Simulation summary

ZrMoN [P4/nmm], +1% uniaxial deformation along [110]
functional: DFT (r2SCAN)
mean density of states in a window of roughly ±0.2 eV centred on EF: 0.398 states/eV per atom
orientationally averaged unscreened plasma frequency: 5.015 eV
direction-averaged ρλ: 12.44 10⁻¹⁶ Ω m²
strain-induced change in total energy: 1.607 meV/atom
σ_uniaxial (tensile > 0): 4.014 GPa

V4PtZn [P4/mmm]
functional: LDA (VWN)
mean density of states in a window of roughly ±0.2 eV centred on EF: 1.047 states/eV per atom